First-principles data

Task: estimate the PBEsol (partly with r²SCAN force constants) + T-matrix and Boltzmann transport result for a nickel interstitial in 3C-silicon carbide (charge +1, 1 unpaired electron, no free-carrier scattering, 1e20 defects/cm³) (remark: the same calculation in r2SCAN missed its lab check on dopants that give free carriers; the defect's scattering is probably a little low; leaves out scattering by the defect's spin or reorientation; may not be converged in the phonon mesh; sensitive to a small gap between the defect's levels).
Answer: lattice thermal conductivity at 200 K 259 W/(m K), lattice thermal conductivity at 400 K 152 W/(m K) and lattice thermal conductivity at 600 K 110 W/(m K)